Calculated properties

Crystal & Case & Method & Remark & Result & measured \\
\hline
Li2AgSb(110) [F-43m]/SrAl4O7(001) [C2/c] & - & r²SCAN+rVV10 & - & work of separation 1.40 J/m²; shortest distance across 1.77 Å; interface dipole -0.24 eV & - \\
H as an interstitial at the interface of MoSi2(001) on Si(110) & 1.59×10¹⁴ per cm² & HSE & an idealized interface; the same calculation in r2SCAN failed its lab check & shift of the electron barrier (doped less clean) -0.04 eV & - \\
interstitial Ni at the SiO2/Si(110) interface, abrupt model & 1.59·10¹⁴ at./cm² & r²SCAN & an idealized interface; this method failed its lab check & segregation energy (from the interior of Si) -0.11 eV; potential step from the dopant (rise of SiO2's bands against Si's) -0.03 eV & - \\
Pt(100) [Fm-3m]/Nb3Te4(10-10) [P6_3/m] & - & r²SCAN+rVV10 & - & work of separation 2.42 J/m²; shortest distance across 2.51 Å & - \\
InAs(110) [F-43m]/ZnTe(110) [F-43m] & - & r²SCAN+rVV10 & - & work of separation 1.11 J/m²; shortest distance across 2.42 Å; interface dipole -0.08 eV & - \\
MgS(100) [Fm-3m]/Cu2CdGeSe4(001) [I-42m] heterojunction & - & r²SCAN+rVV10 with HSE06 band edges & - & valence offset (film less substrate) -1.34 eV; conduction offset (film less substrate) 1.66 eV & - \\
Ni(001)/Ti-terminated tetragonal perovskite-structured PbTiO3(100) & - & r²SCAN+rVV10 with HSE06 band edges & - & electron barrier 0.88 eV & - \\
crystalline Tc3Ni/amorphous Al2O3 stack, interfacial oxygen 7 nm⁻² & - & r²SCAN with HSE06 band edges & a learned potential made the glass; doubtful & hole barrier 3.001 eV & - \\
Pt(111) on B-ended TiB2(0001) (aluminium diboride structure) & - & r²SCAN+rVV10 & - & spacing 2.05 Å & - \\
NiSi(100)/Si(111) interface with S substituted for Si & 1.3·10¹⁴ at./cm² & r²SCAN & the contact is strongly strained; an idealized interface; this method failed its lab check & energy relative to the main interface site (in place of Si, in the interior of Si) 1.61 eV; energy relative to the main interface site (in place of Si, in the sixth atomic layer of Si) 1.50 eV; energy relative to the main interface site (in place of Si, in the third atomic layer of Si) 0.61 eV; energy relative to the main interface site (in place of Si, in the second atomic layer of Si) 0.18 eV; energy relative to the main interface site (in place of Si, in the first atomic layer of Si) 0.00 eV; energy relative to the main interface site (in place of Si, in the interior of NiSi) 0.97 eV & - \\
Re(0001)/B-type pentoxide-structured Ta2O5(110) & - & r²SCAN+rVV10 & this method failed a lab check: a work of adhesion's change between two substrates & work of separation 1.50 J/m²; work of adhesion (at most twice the metal's surface energy) 1.50 J/m²; contact angle 122 degrees & - \\
C2/c PrNbO4(010) on Fm-3m Mg2Si(111) & - & r²SCAN+rVV10 & - & work of separation 0.80 J/m²; shortest distance across 2.01 Å; interface dipole -0.18 eV & - \\
MoS2(0001) [R3m]/BiNbO4(010) [Pnna] & - & r²SCAN+rVV10 & - & work of separation 0.25 J/m²; shortest distance across 3.40 Å; interface dipole 0.09 eV & - \\
TbAsO4(100) [I4_1/amd]/CdSe(10-10) [P6_3mc] & - & r²SCAN+rVV10 & - & work of separation 0.37 J/m²; shortest distance across 2.37 Å; interface dipole -0.76 eV & - \\
AlSb(110) [F-43m]/LaRhO3(100) [Pnma] heterojunction & - & r²SCAN+rVV10 with HSE06 band edges & - & valence offset (film less substrate) 0.57 eV; conduction offset (film less substrate) -0.03 eV & - \\
CoAl(111) [Pm-3m]/BN(0001) [P6_3/mmc] & - & r²SCAN+rVV10 & this method failed a lab check: work of separation & work of separation 0.77 J/m² & - \\
Cd(0001)/Ti-terminated aluminium diboride-structured TiB2(0001) & - & r²SCAN+rVV10 & - & work of separation 3.04 J/m²; work of adhesion (at most twice the metal's surface energy) 0.92 J/m²; contact angle 0 degrees; spacing 2.40 Å & - \\
GaP/GaAs0.5P0.5 on GaP(001) & - & HSE06 + SOC & - & electron barrier from the first layer into the second -0.011 eV; hole barrier from the first layer into the second -0.392 eV; calculated first layer's gap 2.218 eV; calculated second layer's gap 1.816 eV & - \\
LaOF(001) [P4/nmm]/TiN(100) [Fm-3m] & - & r²SCAN+rVV10 & this method missed its lab check & static permittivity of the film along the normal 10.7 & - \\
Ag on InP(110) & - & r²SCAN with HSE06 band edges & this method failed a lab check: a barrier's change between two contacts on one III–V crystal; this method failed a lab check: a barrier's change between two nitrides or other such compounds on Si or Ge & electron barrier 0.51 eV; hole barrier 0.83 eV & Ag on InP: Schottky barrier for electrons = 0.54 eV ((110) face, 300 K, n-type, vacuum-cleaved surface, C-V), Schottky barrier for holes = 0.74 eV ((111) face, 300 K, p-type, chemically etched surface, photoresponse) \\
junction between In0.3125Al0.5625Ga0.125P and InAlP (In fraction 0.1875) on a (001) GaAs substrate & - & HSE06 + SOC & - & electron barrier from the first layer into the second -0.159 eV; hole barrier from the first layer into the second 0.114 eV; calculated first layer's gap 2.083 eV; calculated second layer's gap 2.039 eV & - \\
CoCr2O4(111) [Fd-3m]/RbErO2(0001) [R-3m] heterojunction & - & r²SCAN+rVV10 with HSE06 band edges & 4f levels left out & valence offset (film less substrate) -1.38 eV; conduction offset (film less substrate) -2.62 eV & - \\
F-43m InP(110) on I-42d CdGeAs2(110) & - & HSE & not checked against measurements & valence offset (film less substrate) -0.45 eV; conduction offset (film less substrate) 0.48 eV & - \\
Ir4Si5(001) [P2_1/m]/GaAs(100) [F-43m] & - & r²SCAN+rVV10 & - & shortest distance across 2.42 Å & - \\